Simulation summary

| compound | space group | functional | result |
|---|---|---|---|
| Ca2MnRh3 | R-3m | N12 | magnetic moment 0.00 μ_B/atom |
| Hf2SiGeO8 | Cmmm | MACE-MPA-0 (machine-learned potential) | ΔE<sub>f</sub> -2.89 eV per atom |